First-principles data

ωB97M-V/SMD//B3LYP-D4 run on aqueous-phase Si–N bond breaking by HF in silicon nitride modeled by the SiF3-NHSi(NH2)3 cluster, 3 further explicit waters, etchant at 1 mol/L, associative path (remark: this method missed its lab check) finished: electronic energy of the pre-reaction complex with respect to the separated reactants = -52.3 kJ/mol, ΔE_elec of TS1 (Si-F formation) vs. separated reactants = -48.6 kJ/mol, first-intermediate (adduct) electronic energy relative to the free reactants = -122.7 kJ/mol, E_elec of the Si–O bond-forming transition state TS2 relative to the sum of the isolated reactant energies = -89.8 kJ/mol, electronic energy of the addition intermediate Int2 relative to the separated-reactant asymptote = -106.0 kJ/mol, relative electronic energy of TS3 (transfer of 2 H, separated reactants = 0) = -71.7 kJ/mol
ωB97M-V/SMD//B3LYP-D4 run on the aqueous cleavage of the Si-N bond of SiF3-NHSi(NH2)3 (a cluster model of silicon nitride) by HF2⁻, 3 further explicit waters, etchant at 1 mol/L, associative path (remark: this method missed its lab check) finished: electronic energy of the pre-reaction complex with respect to the separated reactants = -44.9 kJ/mol, ΔE_elec of TS1 (Si-F formation) vs. separated reactants = -40.2 kJ/mol, first-intermediate (adduct) electronic energy relative to the free reactants = -124.7 kJ/mol, E_elec of the Si–F bond-forming transition state TS2 relative to the sum of the isolated reactant energies = -87.6 kJ/mol, electronic energy of the addition intermediate Int2 relative to the separated-reactant asymptote = -132.3 kJ/mol, electronic energy of TS3 (H transfer) relative to the separated reactants = -98.8 kJ/mol
ωB97M-V/SMD//B3LYP-D4 run on H2O, assisted by NH3, cleaving the Si-Si bond of Si(OH)2-Si in water on an edge of a ten-atom silicon cluster capped with H modelling a (100) surface, 3 further explicit waters, etchant at 1 mol/L, associative path (remark: this method missed its lab check) finished: electronic energy of the pre-reaction complex with respect to the separated reactants = -61.1 kJ/mol, electronic energy of the first transition state (Si–O bond formation with hydrogen transfer) with respect to the isolated reactants = -20.5 kJ/mol, first-intermediate (adduct) electronic energy relative to the free reactants = -44.7 kJ/mol, TS2 electronic energy referenced to the free reactants (Si-Si bond-breaking step) = -41.1 kJ/mol, electronic energy of the bond-cleaved second intermediate (new substituent at the center) measured from the reactants at infinite separation = -73.9 kJ/mol, electronic energy of TS3 (H transfer) relative to the separated reactants = -41.1 kJ/mol
ωB97M-V/SMD//B3LYP-D4 run on oxidation of the Si-Si bond of SiH(OH)-Si by H2O2 with F⁻ in water, on an edge of a ten-atom silicon cage capped with H as on a (100) face (cluster model), 3 further explicit waters, etchant at 1 mol/L, its parts already together, multistep oxidation (remark: this method missed its lab check) finished: electronic energy of the pre-reaction complex with respect to the separated reactants = -50.8 kJ/mol, electronic energy of TS1 (Si–O bond formation and 2 H transfers) relative to the separated reactants = 6.0 kJ/mol, electronic energy of the intermediate (IM, adduct) relative to the separated-reactant asymptote = -11.5 kJ/mol, electronic energy of the second transition state relative to the separated reactants (Si-O forms, Si-Si breaks, O-O breaks and 2 H transfers) = 14.7 kJ/mol, electronic energy of the post-reactive complex measured from the reactants at infinite separation = -548.3 kJ/mol
ωB97M-V/SMD//B3LYP-D4 run on aqueous-phase attack of the H2PO4⁻ ion that cleaves the Si–N bond of Si(NH2)F2-N(SiH3)2 (a cluster representing silicon nitride), 3 further explicit waters, etchant at 1 mol/L, associative path (remark: this method missed its lab check) finished: electronic energy of the pre-reaction complex with respect to the separated reactants = -31.5 kJ/mol, first-intermediate (adduct) electronic energy relative to the free reactants = -73.6 kJ/mol, electronic energy change from the isolated reactants to transition state 2 (2 transfers of hydrogen) = -49.0 kJ/mol, electronic energy of the addition intermediate Int2 relative to the separated-reactant asymptote = -98.2 kJ/mol, ΔEel(TS3, Si–O formation) vs. separated reactants = -81.9 kJ/mol, Eel(INT3, adduct) − Eel(separated reactants) = -110.3 kJ/mol
ωB97M-V/SMD//B3LYP-D4 run on aqueous oxidation of the Si-Sb bond of SiH2(OH)-SbH2 (a cluster model of antimony-doped silicon) by H2SO5, 3 further explicit waters, etchant at 1 mol/L, its parts already together, one-step oxidation (remark: this method missed its lab check) finished: electronic energy of the pre-reaction complex with respect to the separated reactants = -32.4 kJ/mol, electronic energy of the transition state relative to the separated reactants (Si-O forms, Sb-O forms, Si-Sb breaks, O-O breaks and 2 H transfers) = 26.0 kJ/mol, electronic energy of the post-reactive complex measured from the reactants at infinite separation = -490.7 kJ/mol
ωB97M-V/SMD//B3LYP-D4 run on the aqueous cleavage of the W-O bond of WO2(OH)-OWO2OH (a cluster model of WO3) by OH⁻, 6 further explicit waters, etchant at 1 mol/L, hydrolysis (remark: this method missed its lab check; includes the metal's uptake of water; the metal may hold too few waters; forms with a further bridge, which can be much lower, were left out) finished: electronic energy of the pre-reaction complex with respect to the separated reactants = -214.4 kJ/mol, transition-state electronic energy for W–O bond cleavage relative to separated reactants = -173.9 kJ/mol
ωB97M-V/SMD//B3LYP-D4 run on aqueous F⁻ attack breaking the Si-O bond of Si(C6H5)(OH)2-OSiH3 (cluster model of a low-k dielectric film or a silane monolayer), 3 further explicit waters, etchant at 1 mol/L, associative path (remark: this method missed its lab check) finished: electronic energy of the pre-reaction complex with respect to the separated reactants = -68.4 kJ/mol, ΔE_elec of TS1 (Si-F formation) vs. separated reactants = -48.8 kJ/mol, electronic energy of the intermediate (IM, adduct) relative to the separated-reactant asymptote = -53.3 kJ/mol, second-step (Si–O bond scission) transition-state electronic energy relative to the reactants at infinite separation = -25.1 kJ/mol, electronic energy of the post-reactive complex measured from the reactants at infinite separation = -46.7 kJ/mol